Computed values

Within r2SCAN+rVV10, a free-standing (-111) film of 5 cation layers cut from monoclinic (P21/c) Hf0.5Zr0.5O2 (Hf and Zr in alternate planes, at +3% biaxial strain, bare) (remark: not checked against measurements) is found to have an average bond length of 2-fold coordinated surface O of 1.99 Å, a mean QTAIM charge of surface O with 2 nearest-neighbour cations of -1.21 e, an average bond length of 3-fold coordinated surface O of 2.19 Å, a mean QTAIM charge of surface O with 3 nearest-neighbour cations of -1.34 e, an average bond length of 4-fold coordinated surface O of 2.23 Å and a mean QTAIM charge of surface O with 4 nearest-neighbour cations of -1.36 e.

Within r2SCAN+rVV10, a free-standing (001) film of 6 cation layers cut from polar orthorhombic (Pca21) HfO2 (polar axis c, with 3 H2O taken up on each face and 1 × (H⁺ taken off on the positive face and H⁺ added on the negative face) per 26 Å² cell) (remark: not checked against measurements) is found to have a mean cation–O bond length for 2-coordinate O on the positively polarized surface of 2.01 Å, a mean Bader charge of 2-coordinate oxygen at the positively polarised face of -1.29 e, an average bond length of OH coordinated to 2 cations on the positively polarized surface of 2.17 Å, an average QTAIM charge of OH with 2 cation neighbors at the surface with positive polarization charge of -0.68 e and a mean Bader charge of H2O bound to no cations (at the polarization's positive face) of -0.01 e.

Within r2SCAN+rVV10, a free-standing ZrO2 slab (parent phase: monoclinic P21/c, orientation: (111), cation layers: 5) (+3% in-plane biaxial strain, unpassivated) (remark: not checked against measurements) is found to have an average bond length of 2-fold coordinated surface O of 2.04 Å, a mean QTAIM charge of surface O with 2 nearest-neighbour cations of -1.29 e, an average bond length of 3-fold coordinated surface O of 2.15 Å, a mean QTAIM charge of surface O with 3 nearest-neighbour cations of -1.32 e, an average bond length of 4-fold coordinated surface O of 2.25 Å and a mean QTAIM charge of surface O with 4 nearest-neighbour cations of -1.35 e.